HfNI in #129, on the lattice of ThNI by B3PW91 -> theoretical minimum direct energy gap 2.256 eV
MgHf3N in #221 by r²SCAN+SOC -> formation energy per atom -0.70 eV atom⁻¹